First-principles data

crystal  symmetry  case  observed  functional  result
Na2PbO2  P212121  neutral O vacancy (next to 5 Na and 1 Pb), 40-atom cell  -  PBEsol0  computed HOMO-LUMO gap 2.048 eV
monoclinic In2GaAl3As6  C2/m  -  -  LDA  shortest interatomic contact 2.560 Å
β-iron monoboride  Pnma  (001) facet, slab thickness = 8.0 Å  -  PBE  magnetization M 0.9 μ_B/atom
PbLi2Sn  Fm-3m  (110) surface, 5.0 Å film  -  WC  vacuum work function 3.3 eV
rhombohedral graphite (C)  R-3m  sheet, 1 layer  C (graphene, P6/mmm): band gap 0.0 eV (monolayer)  rVV10  computed band gap 0.0 eV
L12 LiAu3  -  (111) facet, slab thickness = 6.9 Å  -  MS2  vacuum work function 4.8 eV
B27 titanium monosilicide  -  (001) facet, slab thickness = 10.0 Å  -  PBEsol  density of electronic states g(E) within roughly 0.2 eV on either side of the Fermi level 0.861 states/eV per atom
Bi8Te5Se  P2/m  -  -  PET-OMAD-S+D3(BJ) (machine-learned potential)  volume 31 Å³ per atom